Crystal	Functional	Remark	Reaction barrier measured from the adsorbed reactant [eV]
the reaction SiH3SiHSiH3* → SiH3SiH* + SiH3* on Si-terminated IrSi(011) (axes b < a < c)	RPBE//rev-vdW-DF2	an adsorbate has partly split	0.63
decomposition of the OH adsorbate to H and O adatoms on aluminum-terminated Al3Ta(110)	RPBE//rev-vdW-DF2	-	1.02